First-principles data

ordered SnS0.6Se1.4 (space group Cm, #8), under biaxial strain of +2.4% in the (010) plane by PBE+D3(BJ) => electron effective mass m* 0.35 m_e
PbCaTi2O6 (space group I-42m, #121) by PBE+U (remark: doubtful) => electron effective mass m* 1.01 m_e
ordered Sn0.125Si0.375Ge0.5 (space group P-4m2, #115) by r²SCAN => electron effective mass m* 0.29 m_e
TiO2-B, +2.4% uniaxial deformation along [001] by GFN1-xTB (tight binding) (remark: doubtful) => electron effective mass m* 2.42 m_e [observed: unstrained TiO2 (anatase, I41/amd): electron mass 1 m_e (single crystal)]
KAgO (space group I4/mmm, #139), under +4.5% shear between [110] and [001] by r²SCAN => electron effective mass m* 0.62 m_e
HfSn3O8 (space group Pmmm, #47) by LAK => electron effective mass m* 0.29 m_e
Sn5MgO6 (space group Pm, #6) by r2SCAN+D3(BJ) => electron effective mass m* 0.46 m_e
ordered CsTa0.5Nb0.5O3 (space group Pmm2, #25) by r²SCAN (remark: doubtful) => electron effective mass m* 0.55 m_e
ordered Ge0.5Si0.5O2 (space group P-6m2, #187) by GGA-PBEsol => electron effective mass m* 0.52 m_e
ordered W0.75Mo0.25Te2 (space group P-6m2, #187), +2.4% uniaxial deformation along [11-20] by GGA-PBE => electron effective mass m* 0.78 m_e
ordered W0.5Mo0.5O3 (space group Pm, #6) by optB88-vdW (remark: doubtful) => electron effective mass m* 0.76 m_e
SiH (space group P-3m1, #164), under biaxial strain of -1% in the (0001) plane by rev-vdW-DF2 => electron effective mass m* 0.31 m_e
gamma-TaNO, +0.8% uniaxial deformation along [100] by RPBE => electron effective mass m* 1.17 m_e
LaYAl2O6 (space group R32, #155), -1.5% biaxial (0001) strain at constant perpendicular cell length by GGA-PBE => electron effective mass m* 1.20 m_e
ordered In0.4Ga0.6P0.8As0.2 (space group Imm2, #44), under biaxial strain of +1.6% in the (010) plane by r²SCAN => electron effective mass m* 0.07 m_e
GeSc2Se2Te2 (space group Imm2) by GGA-PBE (remark: doubtful: the gap is so narrow that the bands may be inverted) => electron effective mass m* 0.38 m_e